DFT results

WTaC2 in R-3m by PBEsol -> electronic density of states near the Fermi level (within about 0.2 eV) 0.368 states/eV per atom, average Fermi velocity 7.685 10⁵ m/s